Calculated properties

compound & system & method & remark & result \\
\hline
butanal adsorbed on diamond(100)-(2×1), with one H on each dimer atom & coverage 0.99 per nm², intact & rev-vdW-DF2//r2SCAN+rVV10 & not checked against measurements & E_slab+ads − E_slab − E_ads,free -0.35 eV \\
pyridine adsorbed on amorphous SiO2 with 4.1 F per nm² & coverage 0.69 per nm², intact & rev-vdW-DF2//r2SCAN+rVV10 & not checked against measurements; one small patch, and a learned potential made the glass; the surface is metastable, as it has a lower form & E_slab+ads − E_slab − E_ads,free -0.62 eV \\
SiMe4 adsorbed on bare Si0.5Ge0.5(100), with buckled dimers (p(2×2)) & coverage 0.82 per nm², intact & ωB97M-V//r2SCAN+rVV10 & the same calculation in r2SCAN+rVV10 missed its lab check; one random arrangement of the alloy & E_slab+ads − E_slab − E_ads,free -0.62 eV \\
GaMe3 adsorbed on Si(111), with one H on each top Si atom & coverage 0.87 per nm², intact & rev-vdW-DF2//r2SCAN+rVV10 & not checked against measurements & E_slab+ads − E_slab − E_ads,free -0.38 eV \\
Al(CH3)2Cl adsorbed on Cu(111) & - & r2SCAN+rVV10//rev-vdW-DF2 & the same calculation in rev-vdW-DF2 missed its lab check & chemisorption or physisorption energy (negative if bound) -1.36 eV; ΔEf [Al(s), CH4(g), HCl(g), H2(g) reference] -1.14 eV \\
MoCl5(ads) on CH3-precovered Mo(110) with a CH3 areal density of 3.6 × 10^14 cm⁻² & 1.12 nm² cell & r2SCAN+rVV10//rev-vdW-DF2 & the same calculation in rev-vdW-DF2 missed its lab check on clean surfaces; a bond is so stretched that an adsorbate may be little more than its pieces; an adsorbed state may be short-lived; it may split as it lands & chemisorption or physisorption energy (negative if bound) -6.69 eV; ΔE_ads relative to the clean surface (positive = weaker adsorption) 0.26 eV \\
GaAs(110) surface bearing one OH per topmost Ga and one H per topmost As plus adsorbed atomic oxygen & coverage 0.74 per nm² & r2SCAN+rVV10 & not checked against measurements; the surface is metastable, as it has a lower form; at best metastable, as a reacted form is lower in r2SCAN+rVV10; a bond of the surface opens & E_slab+ads − E_slab − E_ads,free -4.43 eV; adsorption energy relative to ½ O2 -1.59 eV \\
AlH2(Me-amd)* on Rh(111) & Me-amd: N,N'-dimethylacetamidinate & optB88-vdW//rev-vdW-DF2 & the same calculation in rev-vdW-DF2 missed its lab check; a bond is so stretched that an adsorbate may be little more than its pieces; some starts fell apart, so it may be short-lived & chemisorption or physisorption energy (negative if bound) -3.56 eV; ΔEf [Al(s), CH4(g), NH3(g), H2(g) reference] 0.27 eV \\
HF on fluorinated bixbyite In2O3(111) (10.1 F/nm²) & coverage 0.56 per nm², intact & ωB97M-V//r2SCAN+rVV10 & not checked against measurements; one of several forms of this termination & E_slab+ads − E_slab − E_ads,free -1.12 eV \\
CH3F adsorbed on Ru(0001), with a quarter layer of O in hcp hollows (2×2) & coverage 0.99 per nm², intact & rev-vdW-DF2 & not checked against measurements & E_slab+ads − E_slab − E_ads,free -0.46 eV \\
CoCp(CO)2 adsorbed on hydroxylated monoclinic HfO2(-111), with 2.3 terminal OH, 2.3 bridging OH and 2.3 H2O per nm² & coverage 0.76 per nm², intact & rev-vdW-DF2//r2SCAN+rVV10 & not checked against measurements & E_slab+ads − E_slab − E_ads,free -0.63 eV \\
SiH3CH2CHCH2 on the Si-terminated (111) surface of CoSi2 & - & r2SCAN+rVV10//rev-vdW-DF2 & the same calculation in rev-vdW-DF2 missed its lab check & chemisorption or physisorption energy (negative if bound) -0.99 eV; E_form (ref. CH4(g), SiH4(g), H2(g)) 2.41 eV \\
cyclo[C(CHCH3)CHCHCHCH] on the Ni termination of δ-Ni2Si(100) (cell axes b < a < c) & - & optB88-vdW//rev-vdW-DF2 & the same calculation in rev-vdW-DF2 missed its lab check & chemisorption or physisorption energy (negative if bound) -2.57 eV; formation energy with CH4(g) and H2(g) as reference states 5.65 eV \\
SiMe3(NHSiMe3) adsorbed on a free monolayer of MoS2, with one top S in 16 missing & coverage 0.72 per nm², intact & ωB97M-V//r2SCAN+rVV10 & not checked against measurements & E_slab+ads − E_slab − E_ads,free -0.78 eV \\
single H atom on hydroxylated monoclinic-phase ZrO2(-111) with a bridging OH density of 4.5 nm⁻² & coverage 0.75 per nm² & ωB97M-V//r2SCAN+rVV10 & not checked against measurements; a bond of the surface opens & E_slab+ads − E_slab − E_ads,free -0.93 eV; adsorption energy relative to ½ H2 1.42 eV \\
MoCl5 on fluorinated α-Al2O3(0001) with 15.3 bridging F/nm² & coverage 0.73 per nm², intact & r2SCAN+rVV10 & not checked against measurements & E_slab+ads − E_slab − E_ads,free -0.42 eV \\
cyclic adsorbate CH2CH2CH2CHCH on the Si termination of hexagonal MoSi2(10-11) & - & RPBE//rev-vdW-DF2 & the same calculation in rev-vdW-DF2 missed its lab check & chemisorption or physisorption energy (negative if bound) -0.52 eV; formation energy with CH4(g) and H2(g) as reference states 4.85 eV \\
N adatom on the bare β-Ga2O3(010) surface & coverage 0.73 per nm² & ωB97M-V//r2SCAN+rVV10 & not checked against measurements; the surface is metastable, as it has a lower form; a bond of the surface opens & E_slab+ads − E_slab − E_ads,free -2.16 eV; adsorption energy relative to ½ N2 2.85 eV \\
BuSH adsorbed on bare cubic TaN(100), distorted & coverage 0.65 per nm², intact & r2SCAN+rVV10 & this method missed its lab check; the thin slab distorts; the surface is metastable, as it has a lower form & E_slab+ads − E_slab − E_ads,free -1.38 eV \\
atomic H adsorbed on Ir(111), with a quarter layer of O in fcc hollows (2×2) & coverage 0.98 per nm² & vdW-DF2 & not checked against measurements & E_slab+ads − E_slab − E_ads,free -2.73 eV; adsorption energy relative to ½ H2 -0.28 eV \\
AlH2(CH2CHCH2) adsorbed on the Al/Ir-terminated IrAl(110) surface & - & optB88-vdW//rev-vdW-DF2 & the same calculation in rev-vdW-DF2 missed its lab check; a bond is so stretched that an adsorbate may be little more than its pieces & chemisorption or physisorption energy (negative if bound) -3.56 eV; formation energy with Al(s), CH4(g) and H2(g) as reference states 0.35 eV \\
TiCl4 adsorbed on a free monolayer of WSe2 & coverage 0.66 per nm², intact & rev-vdW-DF2//r2SCAN+rVV10 & not checked against measurements & E_slab+ads − E_slab − E_ads,free -0.39 eV \\
SiF4 adsorbed on Si-terminated C54-TiSi2(111) & - & rev-vdW-DF2 & this method missed its lab check & chemisorption or physisorption energy (negative if bound) -0.19 eV; E_form (ref. HF(g), SiH4(g), H2(g)) -5.35 eV \\
atomic O adsorbed on TiN(111), with a full layer of O in the places of the next N & coverage 1.08 per nm² & r2SCAN+rVV10 & not checked against measurements; an idealized termination; a bond of the surface opens & E_slab+ads − E_slab − E_ads,free -5.40 eV; adsorption energy relative to ½ O2 -2.56 eV \\
CO on clean Pt(111) & coverage 0.94 per nm², intact & RPBE & the same calculation in r2SCAN+rVV10 missed its lab check & E_slab+ads − E_slab − E_ads,free -1.45 eV \\
Mo(NtBu)2(NMe2)2 adsorbed on bare β-Mo2N(001) & coverage 0.69 per nm², intact & r2SCAN+rVV10 & this method missed its lab check; the surface is metastable, as it has a lower form & E_slab+ads − E_slab − E_ads,free -5.77 eV \\
SiH4 at the β-Si3N4(0001) surface, 6.0 Si–H bonds and 6.0 NH per nm² & coverage 0.67 per nm², intact & CCSD(T)-corrected RPA+rSE//r2SCAN+rVV10 & not checked against measurements & E_slab+ads − E_slab − E_ads,free -0.20 eV \\
SiFI3 on the Si-terminated (10-12) surface of TaSi2 & - & r2SCAN+rVV10//rev-vdW-DF2 & the same calculation in rev-vdW-DF2 missed its lab check & chemisorption or physisorption energy (negative if bound) -0.65 eV; formation energy w.r.t. HF(g) + SiH4(g) + HI(g) + H2(g) -3.97 eV \\
SiO adsorbed on Al-terminated Al3Ta(110) & - & r2SCAN+rVV10//rev-vdW-DF2 & the same calculation in rev-vdW-DF2 missed its lab check & chemisorption or physisorption energy (negative if bound) -2.51 eV; E_form (ref. H2O(g), SiH4(g), H2(g)) -0.76 eV \\
Ta(NtBu)(NEt2)3 adsorbed on bare anatase TiO2(101) & coverage 0.52 per nm², intact & HSE06-D3//r2SCAN+rVV10 & not checked against measurements & E_slab+ads − E_slab − E_ads,free -2.02 eV \\
WF6 adsorbed on the clean, buckled-dimer Ge(100)-p(2×2) surface & coverage 0.78 per nm², intact & HSE06-D3//r2SCAN+rVV10 & the same calculation in r2SCAN+rVV10 missed its lab check; partly dissociated, with a bond stretched by over 18% & E_slab+ads − E_slab − E_ads,free -0.73 eV \\
MoBr3 adsorbed on Si-terminated Mo3Si(110) & - & r2SCAN+rVV10//rev-vdW-DF2 & the same calculation in rev-vdW-DF2 missed its lab check & chemisorption or physisorption energy (negative if bound) -4.30 eV; formation energy with Mo(s), HBr(g) and H2(g) as reference states -3.86 eV \\